- A15 Ti3Au, (001) in-plane biaxial strain of -0.8%: PBEsol density of states within about 0.2 eV of the Fermi level 0.943 states/eV per atom, energy relative to the unstrained cell 2.377 meV/atom, mean in-plane stress, positive in tension -2.609 GPa
- cubic indium (Im-3m, #229): PBEsol density of states within about 0.2 eV of the Fermi level 0.457 states/eV per atom, mean Fermi velocity 15.29 10⁵ m/s, elastic constant C11 41.70 GPa, elastic constant C12 44.31 GPa, elastic constant C44 11.06 GPa
- monoclinic TaNbO5 (C2/m, #12), under 4 GPa: PBEsol computed smallest direct gap 1.936 eV
- Bi2InSb3Te9, ultrathin sheet: PBEsol (remark: doubtful) ionization energy 5.04 eV
- rhombohedral Sc2InGaO6 (R3, #146), uniaxial strain ∥ [1-100]: -1.5%: r2SCAN electron effective mass 0.44 electron masses
- tetragonal TlCu4Se3 (P4/mmm, #123): r2SCAN formation energy -0.25 eV per atom
- IrNiSi4 (R-3m): LDA (remark: doubtful: it includes the strain energy of another functional's geometry) formation energy -0.50 eV per atom
- rhombohedral K2RuCl3Br3 (R3m, #160): PBE computed band gap 0.00 eV